Calculated properties

crystal & symmetry & case & theory & DOS within ~0.4 eV of E$_F$ [states/eV per atom] \\
\hline
orthorhombic Pt$_3$Ge$_2$ & Cmcm, No. 63 & - & r2SCAN+SOC & 0.387 \\
monoclinic ordered Zr$_{0.5}$Ti$_{0.5}$Te$_2$ & P2/m, No. 10 & neutral Ti vacancy defect, supercell of 48 atoms & HSE06+D3(BJ) & 0.268 \\